Simulation summary

When the initial uptake of isopropoxodimethylaluminium after the inhibitor bis(dimethylamino)dimethylsilane (100 Pa; a full layer wherever it stays) on bare W(110) versus amorphous SiO2 with 4.1 OH per nm² (precursor at 10 Pa) is calculated with transition-state theory on optB88-vdW//r²SCAN+rVV10 (no better than guessing on published processes) (remark: r2SCAN+rVV10 missed its lab check on sticking probabilities; first steps on ideal surfaces, not a film's selectivity; one patch of a glass that a learned potential made; the limits are for a further step that takes 1 s or no time; the reference surface relaxed to a lower form; the slab has a lower form; this approach missed its lab check on selectivity; uptake on SiO2 is rough; uptake on W(110) is rough), the lower limit of log10 of the uptake rate on W(110) over that on SiO2 (150 °C) is -10.4, the lower limit of log10 of the uptake rate on W(110) over that on SiO2 (250 °C) is -11.6, the lower limit of log10 of the uptake rate on W(110) over that on SiO2 (350 °C) is -11.8, the upper limit of log10 of the uptake rate on W(110) over that on SiO2 (150 °C) is -8.6, the upper limit of log10 of the uptake rate on W(110) over that on SiO2 (250 °C) is -7.7 and the upper limit of log10 of the uptake rate on W(110) over that on SiO2 (350 °C) is -6.4.